Crystal, Theory, Result
vapor-phase conversion of NbF5 and SiH2Cl2 into NbHF4 and SiHCl2F by exchange of ligands, ωB97X-D3(BJ), "reaction entropy ΔSr (298 K, 1 bar) 14.1 J/(mol K); ZPE contribution to the enthalpy of reaction 0.2 kJ/mol"
CCN* → C2* + N* on Ni/Si-terminated NiSi(111), RPBE//rev-vdW-DF2, reaction barrier measured from the adsorbed reactant 1.66 eV